Calculations on InMg2AgTe4 in I-42m with r2SCAN and r2SCAN+rVV10 yield a high-frequency dielectric constant of 6.68, a lattice contribution to the static dielectric constant of 2.23, a refractive index (RI) of 2.58, a Δn of 0.036, a R (below E_g) of 0.195 and an electronic contribution to the polarizability of 41.8 Å³ per formula unit.
Calculations on AgGeF5 in C2/c with HSE06 yield a high-frequency dielectric constant of 2.20, a refractive index (RI) of 1.48, a Δn of 0.011, a R (below E_g) of 0.038 and an electronic contribution to the polarizability of 6.77 Å³ per formula unit.
With HSE06, we obtain for NiK2O2 in I4/mmm a high-frequency dielectric constant of 2.78, a refractive index (RI) of 1.67, a Δn of 0.179, a R (below E_g) of 0.063 and an electronic contribution to the polarizability of 8.75 Å³ per formula unit.
With r2SCAN, we obtain for CaGeS3O12 in R3c a high-frequency dielectric constant of 2.54, a lattice contribution to the static dielectric constant of 3.80, a refractive index (RI) of 1.59, a Δn of 0.001, a R (below E_g) of 0.053 and an electronic contribution to the polarizability of 18.5 Å³ per formula unit.